First-principles data

Compound & Symmetry & Case & Theory & Remark & Result \\
\hline
In4P2AsSb & No. 8 & - & PBEsol & without LO-TO splitting & highest optical phonon frequency at Γ 303 cm⁻¹ \\
aluminum tantalum sulfide (AlTaS4) & No. 65 & ε_[100] = +2%, uniaxial & revPBE & - & N(E) within ~0.2 eV of E_F 0.162 states/eV per atom \\
Zn2CdSSe2 & No. 156 & external pressure of 0.5 GPa & r²SCAN & - & mean electronic dielectric constant ε_∞ 6.096 \\
LuCsC2O6 & No. 15 & external pressure of 10 GPa & PBE & - & calculated energy gap 4.66 eV \\
rubidium tin oxide (Rb4SnO4) & No. 2 & - & PBEsol0 & - & calculated E_g (direct) 4.396 eV \\
titanium yttrium scandium oxide (Ti2YScO6) & No. 156 & external pressure of 3 GPa & PBE & - & magnetic moment per atom 0.20 μB/atom \\
NaGeI3 & No. 11 & - & PET-OMat-S (machine-learned potential) & - & formation energy -0.78 eV/atom \\
GeSi2N4 & No. 6 & - & HSE06@PBE & - & calculated energy gap 5.21 eV \\